DFT results

At the DFT (PBE) level, the (10-10) surface of Mg4PBr5 in P-62m, no. 189 (6.8 Å slab) shows an ionisation energy of 5.77 eV.